Calculated properties

Formula & Case & Theory & Remark & Change in the ferromagnetic slab's spin moment on coating [μB per molecule] \\
\hline
Co(0001) (clean surface) & ordered monolayer of the phosphonic acid C10H6F17O3P (R-PO(OH)2 → RPO3* + H2, R = 1H,1H,2H,2H-perfluorodecyl), 2.72 molecules per nm², 1 per cell & optB88-vdW on rev-vdW-DF2 geometries & not checked against measurements; uncertain by about 0.2 μB & 0.0 \\